DFT results

inward diffusion of O at the Si-terminated C49-TiSi2(021) surface, axes a < c < b, the most weakly bound atom of an adsorbed layer of 9.8 O atoms/nm² (8 per cell), with the others left on the surface, from its most stable site on the surface to that up to 2.37 Å deep by rev-vdW-DF2 (remark: not checked against measurements; the real surface would probably be partly covered by its own adatoms; the layer reconstructs the surface, and other reconstructions may be lower; the highest saddle may be that of a move along the surface; not the effective barrier, as the route passes a lower minimum that would trap the atom) -> energy of the saddle point relative to the starting site (without zero-point energy) 1.02 eV